First-principles data

1. unsupported (110) nanosheet comprising 6 cationic layers of t-Hf₀.₅Zr₀.₅O₂ (P42/nmc), Miller indices referred to a 3.6 × 3.6 × 5.2 Å cell, alternating Hf and Zr planes, 1 H₂O adsorbed per 26 Å² cell on each surface: r2SCAN+rVV10 (remark: not checked against measurements; it may have no barrier to the lower form; only metastable) mean bond length of surface oxygen with 2 cation neighbours 2.02 Å, average q_Bader of surface O bound to 2 cations -1.25 e, mean bond length of surface oxygen with 3 cation neighbours 2.13 Å, average q_Bader of surface O bound to 3 cations -1.35 e, mean cation–OH bond distance for 2-fold coordinated OH at the surface 2.17 Å, avg. OH Bader charge (at the surface, bound to 2 cations) -0.68 e
2. O(2×2)/Ru(0001) surface with hcp-site O at 1/4 ML coverage, C atom (in C3H7ClSi; bonded to 3 H and C) of reacted Si(nPr)Cl3 (split into C3H7ClSi (on O and Ru) and 2 × Cl (on Ru)), adsorbate coverage of 0.99 per nm²: RPBE ΔSCF on r2SCAN+rVV10 geometries (remark: its lab check passed, but had no case like this; other products may be lower; the hole is probably overscreened in this small cell; a charge-transfer final state, so the main line may lie higher) C 1s binding energy (referenced to the Fermi level, calibrated to one measured line) 284.83 eV
3. partially Br-substituted Si(110):H (one H per top Si atom, 7.2 H nm⁻² exchanged for Br), removal of one surface atom as SiBr(g), surface unit cell of 1.25 nm²: r2SCAN+rVV10 (remark: not checked against measurements; a rebuilt layer, which a real surface needn't reach; an upper bound) energy cost of removal at the easiest site found, with any ligands abstracted from the surface 5.61 eV
4. isolated neutral I–Os atom pair, ΔE = E_pair − ΣE_atom, lowest electronic state identified: scalar-relativistic MP2 (remark: not checked against measurements; lacks spin-orbit coupling, which matters here) V(r = 1.2 Å) 136.7 eV, V(r = 1.3 Å) 88.99 eV, V(r = 1.4 Å) 57.20 eV, V(r = 1.5 Å) 36.23 eV, V(r = 1.6 Å) 22.55 eV, V(r = 1.8 Å) 7.340 eV